Within DFT-PBEsol, W5Mo2N7 (space group P-6m2) (at 6 GPa) is found to have a DOS near EF (about ±0.4 eV) of 0.510 states/eV per atom.

A 2D form of vanadium(IV) selenide (+0.8% biaxial strain in its plane) was studied in DFT-PBEsol (remark: not the ground state), where its wavenumber of the lowest-lying optical phonon at the Brillouin zone centre (negative if imaginary) equals 144.5 cm⁻¹.

Within PET-OMat-S (machine-learned potential), RhCo3 (space group P-6m2) (+1.2% uniaxial strain along [0001]) is found to have a volume of 11.9 Å3/atom.

GeSiO4 (space group Pc) (+1.5% uniaxial strain along [010]) was studied in DFT-PBE, where its CBM effective mass equals 0.63 m_0.